Ba2Pt3ZnSn4 in P-4m2
functional: DFT (r2SCAN)
electronic density of states N(E_F) with SO coupling: 0.45 per eV per atom

In₂IrRh in Pmmm
functional: DFT (r2SCAN)
electronic density of states N(E_F) with SO coupling: 0.30 per eV per atom

Ir₂RhNi₈ in C2/m
functional: DFT (r2SCAN)
electronic density of states N(E_F) with SO coupling: 1.09 per eV per atom
cohesive energy with SOC: 4.95 eV/atom

BiNi2Te3 in C2/m
functional: r2SCAN+rVV10
electronic density of states N(E_F) with SO coupling: 0.39 per eV per atom

AuPdNb in Pnma
functional: DFT (r2SCAN)
electronic density of states N(E_F) with SO coupling: 0.50 per eV per atom

eta-carbide-type Co₃W₃N
functional: DFT (r2SCAN)
electronic density of states N(E_F) with SO coupling: 0.61 per eV per atom
cohesive energy with SOC: 5.97 eV/atom

PtPd₂Ni₂ in Immm
functional: DFT (r2SCAN)
electronic density of states N(E_F) with SO coupling: 1.10 per eV per atom

TaVMn2Ir2Al2 in P-4m2
functional: DFT (r2SCAN)
electronic density of states N(E_F) with SO coupling: 0.04 per eV per atom
cohesive energy with SOC: 5.41 eV/atom

NpSrAs₂ in R3̄m
functional: r2SCAN+rVV10
electronic density of states N(E_F) with SO coupling: 0.59 per eV per atom

PaUSb4 in P4mm
functional: r2SCAN+rVV10
electronic density of states N(E_F) with SO coupling: 0.83 per eV per atom

InIrZr in P6̄2m
functional: DFT (r2SCAN)
electronic density of states N(E_F) with SO coupling: 0.22 per eV per atom

TlCuScSe3 in P21/m
functional: r2SCAN+rVV10
electronic density of states N(E_F) with SO coupling: 0.44 per eV per atom